First-principles data

We ran kinetic Monte Carlo on BEEF-vdW (Quantum ESPRESSO) on O on W(110) exposed to 4 L O₂ at 200 K and found that its oxygen coverage is 0.72 ML.